DFT results

crystal	space group	method	highest long-lived on-site d-electron moment in the paramagnetic (PM) phase [Bohr magnetons]	max. d-shell μ_inst [Bohr magnetons]	effective mass enhancement
FeCo4In5	P4/mmm	PBEsol+DMFT	1.778	2.265	2.799